First-principles data

When Ag2HgSiS2Te2 (space group C2) is calculated with PET-MAD-S 1.6 (machine-learned potential) (remark: without LO-TO splitting), the highest optical phonon frequency at Γ is 490 cm⁻¹.
We ran MACE-MPA-0 (machine-learned potential) on Chevrel-phase NpMo6Se8 (space group R-3) (+1% biaxial strain in the (0001) plane) and found that its strain energy Es is 1.337 meV per atom and its mean in-plane stress σ∥ (positive = tensile) is 1.003 GPa.